[PBEsol] Ba2O6TaZr (space group No. 225): E_f = -3.2 eV/atom
[PBE] CoPtSi4 (space group P4/mmm): E_f = -0.4 eV/atom
[r2SCAN] MoN2Ti (space group No. 156) (remark: doubtful: it includes the strain energy of another functional's geometry): E_f = -1.1 eV/atom
[PBEsol] CNTiV (space group No. 123): E_f = -1.2 eV/atom
[PET-OMAD-S (machine-learned potential)] K4Na4SiGe3As8 (space group C2): E_f = -0.3 eV/atom
[PET-MAD-S 1.6 (machine-learned potential)] Ga4In3N8Sc (space group No. 1): E_f = -0.6 eV/atom
[MACE-MPA-0 (machine-learned potential)] HfN3RuTi (space group No. 44) (remark: doubtful: it relaxed to a cell whose proportions differ from the given one's by over 8%): E_f = -1.1 eV/atom
[r2SCAN] CMo3N3Ti (space group No. 156): E_f = -0.6 eV/atom
[LDA] Cl3Li2Mo6P3 (space group No. 6), 2D form, number of layers: 1 (remark: doubtful: it includes the strain energy of another functional's geometry): E_f = -0.4 eV/atom
[r2SCAN] Al2In3P5 (space group No. 44) (remark: doubtful: it includes the strain energy of another functional's geometry): E_f = -0.5 eV/atom
[PBE] AlAs3GaIn (space group No. 44) (remark: doubtful: it includes the strain energy of another functional's geometry): E_f = -0.3 eV/atom
[LDA] Pt2Mo-type Ni2V: E_f = -0.3 eV/atom
[r2SCAN] Bi2SSb2SeTe4, 2D form: E_f = -0.2 eV/atom
[PET-OMAD-S (machine-learned potential)] Y2ScAlN4 (space group R3m): E_f = -1.7 eV/atom
[MACE-MPA-0+D3(BJ) (machine-learned potential)] GeO4Si (space group No. 14): E_f = -2.4 eV/atom
[PBE] HInO2 (space group No. 31): E_f = -1.4 eV/atom
[PBE] CN2Nb4 (space group No. 119) (remark: doubtful: it includes the strain energy of another functional's geometry): E_f = -1.0 eV/atom
[rVV10] wurtzite magnesium selenide (space group No. 186) (remark: doubtful: it includes the strain energy of another functional's geometry): E_f = -1.3 eV/atom [experimental value: MgSe (rocksalt, Fm-3m): formation enthalpy = -272.3 kJ/mol (298 K)]
[PET-OMat-S (machine-learned potential)] AuCuFe2Ni2 (space group No. 6): E_f = 0.1 eV/atom
[PBE] Bi2Te3-type indium(III) telluride (remark: doubtful: it includes the strain energy of another functional's geometry): E_f = -0.2 eV/atom [experimental value: In2Te3 (F-43m): formation enthalpy = -47 kcal/mol (298 K)]
[PET-OMat-S (machine-learned potential)] BiPt4Sb7 (space group No. 146): E_f = -0.4 eV/atom
[r2SCAN] nickel monoaluminide (space group No. 12): E_f = -0.4 eV/atom [experimental value: NiAl (Pm-3m): formation enthalpy = -118 kJ/mol]
[PBEsol] CGeSiSn (space group No. 156): E_f = 0.4 eV/atom
[MACE-MPA-0 (machine-learned potential)] HfNb2O8Zr (space group No. 89): E_f = -3.0 eV/atom
[PBE] arsenic trisulfide, 2D form: E_f = -0.1 eV/atom
[MACE-MPA-0 (machine-learned potential)] CoNi4Pd8Pt3 (space group No. 160): E_f = 0.0 eV/atom
[rSCAN] HfN4Zr5 (space group No. 6) (remark: doubtful: it includes the strain energy of another functional's geometry): E_f = -1.7 eV/atom
[LDA] Cd3F2Br4 (space group I4/mmm): E_f = -1.3 eV/atom
[LDA] TlGaS2 (space group P3m1), sheet, 1 layer (remark: doubtful: it includes the strain energy of another functional's geometry): E_f = -0.4 eV/atom
[r2SCAN] BeGa2Ti3 (space group No. 164): E_f = -0.3 eV/atom
[SevenNet-l3i5 (machine-learned potential)] Hf2TaC3 (space group P-3m1): E_f = -0.9 eV/atom
[MACE-MPA-0 (machine-learned potential)] ScPb2NbO6 (space group Amm2): E_f = -2.4 eV/atom